| compound | space group | theory | magnitude of the Ce spin magnetic moment with spin-orbit coupling, excluding Pr 4f moments [Bohr magnetons] | net spin moment μ<sub>S</sub> calculated with spin-orbit coupling, not counting the Pr 4f electrons [μB per formula unit] |
|---|---|---|---|---|
| CePrSbO<sub>2</sub> | I4mm | DFT (r2SCAN) | 0.58 | 0.06 |